SrPtBr6 (R-3m); r2SCAN+rVV10; hole mass in the heaviest direction 2.89 mₑ; holes' distance to the next band at their edge 0.42 eV; electrons' least distance to the next band, among the states near their edge 0.00 eV; holes' least distance to the next band, among the states near their edge 0.26 eV; greatest mass of either carrier in any direction 2.89 mₑ; greater of the two carriers' density-of-states masses 1.91 mₑ
LaAu5 (F-43m); r2SCAN+rVV10; volume 20 Å³/atom
β-V2O5 (P2_1/m); r²SCAN; density 3.71 g/cm³; energy above competing phases 24 meV/atom; cohesive energy 5.81 eV/atom; vs observed: V2O5 (orthorhombic, Pmmn): density = 3.35 g/cm³, cohesive energy = 3802 kJ/mol (atomization energy at 0 K)
Ti2Pd3Pt3 (R-3m); r²SCAN; spin polarisation of the current, negative for the minority spin 0.0 %; lowest plasma frequency of any direction 2.51 eV; highest plasma frequency of any direction 2.52 eV; resistivity times mean free path 36.9 10⁻¹⁶ Ω m²; resistivity times mean free path, along the best axis 36.8 10⁻¹⁶ Ω m²; resistivity times mean free path, along the worst axis 37.2 10⁻¹⁶ Ω m²
Zr2MoP2 (P4/mbm); r²SCAN; net magnetic moment 0.0 μB/atom
SrYS2 (R-3m), wavelength: 633, thickness: 10; PBEsol, from the optical spectrum; plasma energy of the free electrons 4.63 eV
CaBiO2Br (P2_1/m); r2SCAN+rVV10; formation energy -2.2 eV/atom
Zr2Ir (I4/mcm); r2SCAN+rVV10; volume 20 Å³/atom